1. elementary step cyclo[C(CH2CH3)(SiCl)CHCHCHCH]* → C5H4Et* + SiCl* on the NiSi(111) surface terminated by both nickel and silicon: RPBE//rev-vdW-DF2 (remark: the surface itself rearranges) barrier height from the adsorbed reactant to the transition state 0.66 eV
2. otherwise clean InP(001)-2×4 with mixed dimers, reaction C2H5* → H* + C2H4(g) (β-hydride elimination; the group's β H atom goes to a surface P atom that is bonded to its site) at the two atoms of one dimer (In-C2H5 and bare P), 2.77 nm² cell: HSE06-D3(BJ)//r²SCAN+rVV10 (remark: not checked against measurements) activation energy E_a 0.99 eV, backward barrier from the adsorbed products 0.35 eV
3. gas-phase dissociation ZrCpF2 → ZrCpF + F: r²SCAN-D4//ωB97X-D3(BJ) (remark: not checked against measurements) dissociation energy at 0 K 6.66 eV
4. CpH adsorbed on Si-terminated NbSi2(10-12): optB88-vdW//rev-vdW-DF2 (remark: the same calculation in rev-vdW-DF2 missed its lab check) adsorption energy (negative values indicate binding) -1.34 eV, formation energy relative to CH4(g) and H2(g) 4.63 eV
5. monoclinic InGaZnO4 (IGZO) in P2/m, #10, vacancy–N complex (V(In)–N(O)), Ga and Zn ordered in rows, charge +2, C1 symmetry, local vibrational mode: the 2nd highest of 3, an asymmetric O-N-O stretch: DFT-r2SCAN (remark: its lab check passed, but had no case like this) ν_harm 1178 1/cm, harmonic frequency ω with nitrogen-15 substituted for the defect's nitrogen-14 atom 1153 1/cm
6. BF3 adsorbed on the clean Rh(111) surface, molecular adsorption, coverage 1.01 nm⁻²: r²SCAN+rVV10 net charge of the adsorbed species by Bader partitioning -0.08 e, Δφ upon adsorption -0.11 eV
7. one scandium atom on free-standing graphene with a double vacancy whose 4 edge atoms are replaced by oxygen, at its final position after adsorption: r²SCAN+rVV10 (remark: this method missed its lab check) atom–sheet distance, measured from the sheet's mid-plane 0.32 angstrom
8. the reaction Mo(CH2CHCH2)Cp(CO)2* → Mo(CH2CHCH)Cp(CO)2* + H* on Mo(110) precovered with 1.1 (Cp) per nm², 1.75 nm² cell: rev-vdW-DF2 (remark: this method missed its lab check on clean surfaces' barriers) transition-state energy relative to the gas-phase reactant -4.54 eV, E_TS(covered) − E_TS(clean), both relative to the gas phase -0.16 eV